Calculated properties

crystal & space group & functional & remark & energy of mixing from K3TeF and K3TeH in the Pm-3m structure [meV/atom] \\
\hline
K9Te3H2F & P-3m1 & DFT-PBE & doubtful: it includes the strain energy of another functional's geometry & -1.326 \\